DFT results

[r2SCAN+U shifted to the HSE06 gap] triclinic V4O3F9 [P1]: real part of the refractive index at 589 nm with the electric field 46° off the b axis = 1.73, refractive index at 589 nm in a direction 20° from the a axis = 2.13, n(589 nm) at 42° from c = 2.36
[r2SCAN+rVV10] defect chalcopyrite zinc aluminum telluride: mh (∥ ab) = 0.64 m_e, c-axis hole mass mh,c = 0.67 m_e
[r²SCAN] tetragonal CaGaAl [P4/nmm]: real permittivity ε′ at 633 nm = 10, ε2 at 633 nm = 32
[r2SCAN+rVV10] monoclinic K2Y2PaSe6 [C2/m]: mean atoms-in-molecules (AIM) charge on K = 0.82 e, mean atoms-in-molecules (AIM) charge on Y = 1.97 e, mean atoms-in-molecules (AIM) charge on Pa = 2.11 e, mean atoms-in-molecules (AIM) charge on Se = -1.28 e
[r²SCAN] tetragonal La3Ta2As2N4 [I4/mmm]: mean atoms-in-molecules (AIM) charge on La = 1.79 e, mean atoms-in-molecules (AIM) charge on Ta = 2.04 e, mean atoms-in-molecules (AIM) charge on As = -1.31 e, mean atoms-in-molecules (AIM) charge on N = -1.71 e
[r2SCAN+rVV10] monoclinic In2GaBi [P21/m]: modulus of the gallium nuclear quadrupole coupling e²Qq/h = 5.49 MHz, frequency of the uppermost Ga NQR line = 2.75 MHz, zz component of the Bi electric-field-gradient tensor in its principal axis system = 22.6 ×10²¹ V/m², EFG asymmetry parameter η at the Bi site = 0.14, modulus of the bismuth nuclear quadrupole coupling e²Qq/h = 231 MHz, frequency of the uppermost Bi NQR line = 38.4 MHz
[r²SCAN] BaAgIn5 [P4/mmm]: cell volume per atom = 27.8 A^3/atom
[r2SCAN+U] YBiCr2O6 [R3]: theoretical smallest direct gap = 2.81 eV, theoretical Eg (with SOC) = 2.39 eV
[r2SCAN with spin–orbit coupling] monoclinic SrPb2O2Se [P21/m]: SOC-induced valence-band spin splitting = 0.00 meV, linear-in-k valence-band spin-splitting parameter = 0.00 eV Å, magnitude of the conduction-band spin splitting = 0.00 meV, CB spin-splitting coefficient α = 0.00 eV Å
[r²SCAN] cubic Rb4NaHg3F12 [Im-3m]: shear elastic modulus = 15.7 GPa, Young's modulus E = 42.5 GPa, Poisson ratio (ν) = 0.35, calculated density = 5.54 g cm⁻³, bulk modulus = 47.7 GPa, A^U = 0.45
[HSE] monoclinic MnAlTe4 [P2/m]: theoretical band gap Eg = 0.00 eV
[r²SCAN] tetragonal Sc5Co2Cu [I4/mcm]: modulus of the copper nuclear quadrupole coupling e²Qq/h = 10.6 MHz, frequency of the uppermost Cu NQR line = 5.32 MHz